{"compound": "trigonal Cl6 Ho1 In1 Sn1", "space_group": "No. 149", "method": "r²SCAN+rVV10", "electron effective mass mn* (density of states) [m_0]": 2.9, "300 K effective density of conduction-band states NC [per cm³]": 1.3e+20, "energy separation to the next conduction band [eV]": 0.12, "mh [m_0]": 1.6, "hole DOS effective mass [m_0]": 1.8, "effective density of states at the valence band edge at 300 K [per cm³]": 6e+19}